Computed values

With DFT (r2SCAN), we obtain for Si substituting for Ge in Mn3SnGe2 [P6/mmm] (1 in 12) a density of states within about 0.4 eV of the Fermi level of 0.445 states/eV per atom, a spin polarisation near the Fermi level of -20.87 %, a net spin moment of the cell of 39.98 μB and a largest spin moment on one atom of 2.527 μB. With HSE06+D3(BJ), we obtain for Nb₃Mo₉S₆As₂Se₁₆ [Cm, #8] (well-separated dopants) a density of states within about 0.4 eV of the Fermi level of 0.356 states/eV per atom. With MGGAC, we obtain for a neutral vacant La site in LaPtSn [P31m, #157] (27-atom simulation cell) a density of states within about 0.4 eV of the Fermi level of 0.371 states/eV per atom. With hybrid DFT (HSE06), we obtain for In substituting for Au (next to 6 Au and 8 La) in La2Au3 [I4/mmm] (1 in 15) a density of states within about 0.4 eV of the Fermi level of 0.482 states/eV per atom. With DFT (PBEsol), we obtain for Fe substituting for Bi in Sr3BiO6 [R-3] (1 in 4) a density of states within about 0.4 eV of the Fermi level of 0.761 states/eV per atom, a spin polarisation near the Fermi level of -31.70 %, a net spin moment of the cell of 6.806 μB and a largest spin moment on one atom of 2.178 μB. Calculations on Ta₅Nb [R-3m, #166] with OFR2 yield a density of states within about 0.4 eV of the Fermi level of 1.000 states/eV per atom and an energy of mixing from Nb and Ta in the Fd-3m structure of -10.60 meV/atom. With vdW-DF3-opt2, we obtain for La₄Rh₃ [I-43d, #220] (remark: doubtful: the average over energy may be far from the value at the Fermi level itself, and can even change the other way) a density of states within about 0.4 eV of the Fermi level of 0.584 states/eV per atom. With DFT (r2SCAN), we obtain for Pt substituting for Rh (4-fold site) in YRh6Si4 [P-6m2] (1 in 18) a density of states within about 0.4 eV of the Fermi level of 0.347 states/eV per atom. Calculations on B2 IrAl with r2SCAN+D3(BJ) (remark: doubtful) yield a density of states within about 0.4 eV of the Fermi level of 0.270 states/eV per atom. Calculations on a substitutional P impurity at the Te site in Sc₄CuTe [P2₁/m, #11] (x_P = 25%) with DFT (r2SCAN) yield a density of states within about 0.4 eV of the Fermi level of 0.956 states/eV per atom. Calculations on LiBa3Ru2O9 [P-3m1] with r2SCAN+rVV10 yield a density of states within about 0.4 eV of the Fermi level of 0.613 states/eV per atom. Calculations on a neutral O interstitial in ScZr2InN [P4/mmm] (30-atom cell) with hybrid DFT (HSE06) yield a density of states within about 0.4 eV of the Fermi level of 0.458 states/eV per atom.